Simulation summary

We ran r2SCAN with HSE06 band edges on a missing P atom in Sn2Be2As3P [C2, no. 5] (optimal growth conditions for forming the defect) and found that its formation energy in the +1 charge state with the Fermi level at the valence band maximum is 1.15 eV, its formation energy in the 0 charge state with the Fermi level at the valence band maximum is 1.59 eV and its formation energy in the -1 charge state with the Fermi level at the valence band maximum is 2.41 eV.